Simulation summary

According to r2SCAN+U, Na$_{2}$MoF$_{5}$ (C2/c) has a net magnetic moment μ of 0.38 μ_B/atom.

At the r2SCAN+SOC level, Na$_{4}$BiIn$_{3}$S$_{8}$ (R-3m) shows a r2SCAN gap with SOC of 1.61 eV.

At the r²SCAN level, Ca$_{3}$Au$_{4}$Sb$_{2}$ (C2/m) shows a lightness in the CIE L*a*b* color space of 79, an a* value of -3, a b* of 1 and a C*$_{ab}$ of 3.

At the r2SCAN+rVV10 level, Ga$_{2}$Te$_{2}$S (Cc) shows a n(Ga 4s) per atom summed over filled states of 1.1, a barycentre of the filled part of the Ga 4s band referenced to the valence band edge E$_{v}$ of -7.42 eV, a n(Ga 4p) per atom summed over filled states of 1.8, a n(Te 5s) per atom summed over filled states of 1.7, a barycentre of the filled part of the Te 5s band referenced to the valence band edge E$_{v}$ of -10.88 eV and a n(Te 5p) per atom summed over filled states of 4.2.

At the r²SCAN level, Na$_{3}$B$_{5}$O$_{9}$·H$_{2}$O (Pca2$_{1}$) shows an E$_{hull}$ of 0.0 meV per atom, an energy of cohesion of 5.67 eV atom⁻¹ and a calculated density of 2.52 g/cc.

According to r²SCAN, CaRh$_{2}$Sn (Fm-3m) has a N_3d(E$_{F}$) of Ca in states/(eV·Ca atom) of 0.11, a N_4d(E$_{F}$) of Rh in states/(eV·Rh atom) of 0.34, a N_5s(E$_{F}$) of Sn in states/(eV·Sn atom) of 0.011 and a N_5p(E$_{F}$) of Sn in states/(eV·Sn atom) of 0.28.

According to r²SCAN, CsK$_{2}$ReO$_{4}$ (I-4) has an absolute value of eQV_zz/h at the rhenium nucleus of 3381 MHz, a highest pure quadrupole resonance frequency of rhenium of 1014 MHz, an O-site V$_{zz}$ of 6.99 ×10²¹ V/m², an EFG asymmetry parameter η at the O site of 0.06, an absolute value of eQV_zz/h at the oxygen nucleus of 4.32 MHz and a highest pure quadrupole resonance frequency of oxygen of 1.30 MHz.

According to r²SCAN, Ba2Au6GaGe (Immm) has a Fermi-level density of states g(E$_{F}$) in the presence of SOC of 0.30 per eV per atom.